DFT results

monoclinic In6NPAs4 in Pm, neutral native As interstitial, 24-atom supercell, elemental reference states / PET-OMat-S (machine-learned potential) / E_form 1.03 eV
cubic NbNiSn in F-43m, neutral native Nb interstitial, 24-atom supercell, elemental reference states / PET-OMat-S (machine-learned potential) / E_form 2.00 eV
rhombohedral Nb2Co3Cu in R-3m, neutral Cu-on-Nb antisite defect, 24-atom supercell, elemental reference states / OFR2 (remark: doubtful: it includes the strain energy of another functional's geometry) / E_form 0.48 eV
orthorhombic CdZn2SeTe2 in C222, neutral Li interstitial, 24-atom supercell, elemental reference states / optB88-vdW (remark: doubtful: it includes the strain energy of another functional's geometry) / E_form -0.23 eV
BaLaAuTe3 in Cmcm, neutral Au-on-La antisite, 36-atom cell, from the pure elements / r²SCAN+D3(BJ) / E_form 6.60 eV
orthorhombic Cu2ZnSiSe2Te2 in Fmm2, neutral Zn vacancy, 32-atom supercell, elemental reference states / PET-OMAD-S (machine-learned potential) / E_form 0.86 eV
WMo2O8, neutral Mo vacancy in a sheet, 33-atom cell, from the pure elements / DFT-r2SCAN (remark: doubtful: a missing or small moment may come from starting with too little spin, or none) / E_form 8.76 eV
monoclinic CuIn4 in C2/m, neutral C interstitial, 30-atom supercell, In-rich conditions / PET-OMAD-S (machine-learned potential) / E_form 2.85 eV
hexagonal Zr3SnTe8 in P63mc, neutral Te vacancy (site 4 of 4), 24-atom supercell, elemental reference states / DFT-r2SCAN (remark: doubtful: it includes the strain energy of another functional's geometry) / E_form 1.39 eV
cubic CuMn5S8 in F-43m, neutral S vacancy (next to 1 Cu and 3 Mn), 28-atom supercell, elemental reference states / DFT-r2SCAN (remark: doubtful: it includes the strain energy of another functional's geometry) / E_form 1.87 eV
hexagonal Au3Ag3Al2 in P-62m, neutral Au-on-Ag antisite defect, 24-atom supercell, elemental reference states / DFT-r2SCAN / E_form 0.00 eV
KCuS in P63/mmc, neutral S-on-Cu antisite, 24-atom cell, from the pure elements / PET-OMat-S (machine-learned potential) / E_form 0.91 eV
hexagonal Zr6FeGa2 in P-62m, neutral Ga vacancy, 27-atom supercell, elemental reference states / MACE-MPA-0 (machine-learned potential) / E_form 2.97 eV
SrNb7O9 in P4/mmm, neutral O vacancy (site 2 of 4), 34-atom cell, from the pure elements / MS1 (remark: doubtful: it includes the strain energy of another functional's geometry) / E_form 6.13 eV
hexagonal Mg14GaSn in P-6m2, neutral Mg vacancy (next to 2 Ga and 10 Mg), 32-atom supercell, elemental reference states / MS-PBEl (remark: doubtful: it includes the strain energy of another functional's geometry) / E_form 0.68 eV
CdZn2SSe2 in I-4m2, neutral H interstitial, 30-atom cell, from the pure elements / MACE-MPA-0+D3(BJ) (machine-learned potential) / E_form 1.03 eV